Simulation summary

At the TPSS level, ZrTiCaBaO6 [F-43m] (remark: doubtful) shows a hole effective mass (harmonic mean over directions) of 1.234 m_0.